- abstraction reaction Si(CH3)4 + Br → Si(CH2)(CH3)3 + HBr in the gas phase: collision-limit rate theory on r2SCAN-D4//ωB97X-D3(BJ) (remark: no saddle was found, and the real rate may be far lower) log10 of an upper bound on the rate constant in cm³ molecule⁻¹ s⁻¹ (100 °C, high-pressure limit) -12.3, log10 of an upper bound on the rate constant in cm³ molecule⁻¹ s⁻¹ (200 °C, high-pressure limit) -11.0, log10 of an upper bound on the rate constant in cm³ molecule⁻¹ s⁻¹ (300 °C, high-pressure limit) -10.3, log10 of an upper bound on the rate constant in cm³ molecule⁻¹ s⁻¹ (400 °C, high-pressure limit) -9.8
- ligand-exchange channel of the gas-phase RuCl2(CO)3 + SiH3N(CH3)2 reaction leading to Ru(N(CH3)2)Cl(CO)3 + SiH3Cl: collision-limit rate theory on r2SCAN-D4//ωB97X-D3(BJ) (remark: not checked against measurements; no saddle was found, and the real rate may be far lower; the pair may be trapped as a complex) log10 of an upper bound on the rate constant in cm³ molecule⁻¹ s⁻¹ (100 °C, high-pressure limit) -9.6, log10 of an upper bound on the rate constant in cm³ molecule⁻¹ s⁻¹ (200 °C, high-pressure limit) -9.7, log10 of an upper bound on the rate constant in cm³ molecule⁻¹ s⁻¹ (300 °C, high-pressure limit) -9.7, log10 of an upper bound on the rate constant in cm³ molecule⁻¹ s⁻¹ (400 °C, high-pressure limit) -9.8